formula & space group & case & functional & remark & result \\
\hline
24R-carborundum & - & Cl atom occupying a C lattice site (site 3 of 8), 12.5% Cl & PBEsol & - & computed electronic gap between occupied and empty levels 0.000 eV \\
HgZnTe2 & P1 & neutral Zn interstitial, 24-atom cell & PBEsol+D3(BJ) & - & computed electronic gap between occupied and empty levels 0.000 eV \\
CuAu-ordered copper indium disulfide & - & Bi atom occupying a Cu lattice site, 1 in 8 & PBEsol+D3(BJ) & - & computed electronic gap between occupied and empty levels 0.000 eV \\
TaNb2P3 & Cm & neutral Nb vacancy (site 4 of 4), 48-atom cell & r2SCAN & - & computed electronic gap between occupied and empty levels 0.000 eV \\
Sc2In2AlN5 & R-3m & Ti substituting for Sc, 1 in 8 & HSE06 & - & computed electronic gap between occupied and empty levels 0.000 eV \\
Sr2ScNbO6 & C2/m, monoclinic & N atom occupying an O lattice site (5-fold site), 1 in 24 & HSEsol & - & computed electronic gap between occupied and empty levels 1.923 eV; net μ_spin per cell 1 μB; highest spin moment of any atom 0.678 μB \\
Ag2CuPTe4 & I-4, tetragonal & Cd atom occupying an Ag lattice site (site 2 of 2), 1 in 8 & MS0 & - & computed electronic gap between occupied and empty levels 0.000 eV \\
Ga4Al2AsSb5 & P1 & neutral Ga-on-Al antisite (next to 4 Sb), 36-atom cell & optB88-vdW & - & computed electronic gap between occupied and empty levels 0.041 eV \\
Ag2ZnGeTe4 & I-4 & - & HSE06 & - & computed electronic gap between occupied and empty levels 0.915 eV \\
CdHg2Se2Te & Cm, monoclinic & Sb atom occupying a Te lattice site, 1 in 6 & r2SCAN+D3(BJ) & - & computed electronic gap between occupied and empty levels 0.000 eV \\
InGa4As5 & Cm, monoclinic & Se atom occupying an As lattice site (site 4 of 5), 1 in 15 & vdW-DF3-opt2 & - & computed electronic gap between occupied and empty levels 0.000 eV \\
In2Ga5P3Sb4 & P1, triclinic & Mg atom occupying a Ga lattice site (site 3 of 5), 1 in 15 & HSE06 & - & computed electronic gap between occupied and empty levels 0.000 eV \\
stannite CZGSe & - & Sn atom occupying a Cu lattice site, 1 in 8 & HSE06 & - & computed electronic gap between occupied and empty levels 0.000 eV \\
Pb6SnS3Se4 & P1, triclinic & neutral S-on-Pb antisite defect (site 1 of 6), 28-atom cell & LDA & - & computed electronic gap between occupied and empty levels 0.032 eV \\
SnGeTe2 & C2, monoclinic & neutral Te-on-Ge antisite defect (site 1 of 3), 36-atom cell & PBEsol & - & computed electronic gap between occupied and empty levels 0.000 eV \\
Ca4ZnSn2 & R-3m, rhombohedral & - & HSEsol & - & computed electronic gap between occupied and empty levels 0.000 eV \\
H2InAsO5 & P-1 & Si substituting for As, 1 in 4 & TASK & - & computed electronic gap between occupied and empty levels 1.034 eV \\
Li4NpO5 & I4/m, tetragonal & neutral interstitial Li, 30-atom cell & HISS & - & computed electronic gap between occupied and empty levels 2.621 eV; net μ_spin per cell 4 μB; highest spin moment of any atom 1.727 μB \\
CuTa2O6 & P-1 & - & HISS & not the ground state & computed electronic gap between occupied and empty levels 4.512 eV; highest spin moment of any atom 0.808 μB \\
Cd4Hg2Se3Te3 & P3m1 & Ag substituting for Hg (next to 1 Se and 3 Te), 1 in 6 & r2SCAN+rVV10 & doubtful: the moment doesn't fit the electron count, so bands are partly filled on this k-mesh & computed electronic gap between occupied and empty levels 0.000 eV \\
MnPt3O6 & Cmmm & neutral O vacancy (3-fold site), 30-atom cell & r2SCAN-L & not the ground state; doubtful: the moment doesn't fit the electron count, so bands are partly filled on this k-mesh & computed electronic gap between occupied and empty levels 0.000 eV \\
lithium tetrahydroborate phase III & - & neutral Cu interstitial, 48-atom cell & PBEsol & - & computed electronic gap between occupied and empty levels 0.000 eV \\
MoZnInF6 & P312 & neutral Cu interstitial, 27-atom cell & DD-RSH-CAM & - & computed electronic gap between occupied and empty levels 2.065 eV; net μ_spin per cell 10 μB; highest spin moment of any atom 2.058 μB \\
Ta7NbC4 & P3m1, trigonal & Cl atom occupying a C lattice site (site 4 of 4), 1 in 16 & HSE06 & - & computed electronic gap between occupied and empty levels 0.000 eV \\